DFT results

- Ge-substituted cubic BN (F-43m) ([Ge] = 2.7×10²¹ cm⁻³, 3.12% of N sites), periodic dopant array, charge state q = 0, cell fixed to the undoped r2SCAN lattice, local symmetry 3m, no SOC: TASK on r²SCAN geometries (remark: not checked against measurements; another form is close in energy, and other methods may prefer it) computed mean energy of the lowest minority-spin Ge p level in the gap (above the valence band edge) 2.15 eV, computed bottom of the lowest minority-spin Ge p level in the gap (above the valence band edge) 1.89 eV, computed top of the lowest minority-spin Ge p level in the gap (above the valence band edge) 2.41 eV, filling of the lowest minority-spin Ge p level in the gap 100 %, share on Ge of the lowest minority-spin Ge p level in the gap 35 %